Calculated properties

[DFT-PBEsol] Al₂Sc₂Zr (I4/mmm) (remark: without LO-TO splitting): top zone-centre optical mode = 296 cm^-1
[SevenNet-l3i5 (machine-learned potential)] GdSnAl3 (I4mm): E_form = -0.27 eV atom⁻¹